First-principles data

monoclinic VInO₄ (C2/m), Hf atom occupying an In lattice site (site 2 of 2), substituted fraction x = 1/4; r2SCAN (remark: doubtful); substitution energy E_sub: -4.64 eV
MgHOF (Pnma), N substituting for O, 1 in 8; HLE17; net magnetic moment of the simulation cell (spin only): 1 μB; largest local magnetic moment (spin contribution): 0.662 μB
InIr₂Ca₂, (100)-oriented film, thickness ≈ 10 Å, indices referred to the ordered cell, Sr substituted for the outermost Ca; r2SCAN; calculated E_gap: 0.00 eV
scheelite-type VLuO₄ (I4₁/a); AM05; calculated direct band gap: 2.684 eV; vs experiment: VLuO4 (I41/amd): band gap 3.8 eV (single crystal)